Formula	Symmetry	System	Functional	Remark	Result
MgCdZn$_2$Se$_4$	#8	phosphorus at the selenium position (next to 1 Cd, 1 Mg and 2 Zn), 1-in-16 replacement	r2SCAN+rVV10	-	calculated widest gap near the Fermi level 1.734 eV; calculated gap between filled and empty levels 0.000 eV
ZrAuAl2	Cmcm	(100) surface, 10.2 Å film	HISS	doubtful: it includes the strain energy of another functional's geometry	surface energy 1.78 J/m²